DFT-r2SCAN run on CsCl-type RhIn, copper substituting for indium (CuIn), 1-in-16 replacement finished: density of states within about 0.4 eV of the Fermi level = 0.396 states/eV per atom
PET-MAD-S 1.6 (machine-learned potential) run on (10-10) hexagonal MgYPd surface [#189], slab thickness = 6.4 Å finished: surface energy = 1.25 J/m²
DFT-HSE06 run on monoclinic CaNi5In [#12], silver substituting for nickel (AgNi) (6-fold site), 1-in-30 replacement finished: density of states within about 0.4 eV of the Fermi level = 0.330 states/eV per atom, spin polarisation near the Fermi level = -2.61 %, net spin moment of the cell = 13.46 μB, largest spin moment on one atom = 0.960 μB
DFT (LDA) run on W3Cr [Fm-3m] finished: lowest optical phonon at the zone centre (negative if imaginary) = 174.8 cm⁻¹
PET-OMAD-S (machine-learned potential) run on rhombohedral CuGaSn [#166] finished: shear modulus (Hill average) = 15.55 GPa, Young's modulus (Hill average) = 43.50 GPa, elastic constant C11 = 91.44 GPa, elastic constant C12 = 61.61 GPa, elastic constant C13 = 62.58 GPa, elastic constant C33 = 86.98 GPa
DFT (LDA) run on ScSe2 [C2/m], (001) surface, 15.7 Å film finished: ionization potential = 5.26 eV
DFT-PBEsol run on rhombohedral KIrS2 [#160], antimony substituting for sulfur (SbS) (site 1 of 2), 1-in-14 replacement finished: substitution energy = 2.28 eV
DFT-PBEsol run on (010) orthorhombic CdZn4Se3Te2 surface [#44], slab thickness = 8.4 Å finished: ionization potential = 5.12 eV
OFR2 run on trigonal Pd25Ge9 [#147], tin substituting for germanium (SnGe) (8-fold site), 1-in-9 replacement finished: density of states within about 0.4 eV of the Fermi level = 0.439 states/eV per atom
HSEsol+SOC run on CuAuLi8 [I41/a] finished: density of states within about 0.4 eV of the Fermi level = 0.313 states/eV per atom
DFT-PBEsol run on Ta2VMo3 [P4/mmm], (101) surface, 6.0 Å film finished: calculated band gap = 0.00 eV
DFT-r2SCAN run on tetragonal La10Co2InSn [#139] finished: energy of formation = -0.24 eV per atom